Simulation summary

crystal; space group; system; method; remark; result
hexagonal manganese nitride (Mn3N); P-6m2; (11-20) facet, 6.4 Å film; PBEsol; doubtful; vacuum work function 4.1 eV
tetragonal Al2CuIr2CrZr2; P-4m2; indium dopant on an iridium site (In_{Ir}) (site 2 of 2), 1 in 8; r2SCAN; -; "near-Fermi-level density of states (DOS, window half-width ≈ 0.4 eV) 0.374 states/eV per atom; spin polarization P close to the Fermi level 31.51 %; net magnetic moment of the simulation cell (spin only) 9.872 Bohr magnetons; largest local spin magnetic moment μ_spin 3.546 Bohr magnetons"
Pd8ZnIn2; C2/m; (110) surface, 7.8 Å film; WC; -; vacuum work function 4.4 eV
ScPd2Cu; P4/mmm; Ag substituting for Cu, 1 in 8; HSE12s; -; near-Fermi-level density of states (DOS, window half-width ≈ 0.4 eV) 0.281 states/eV per atom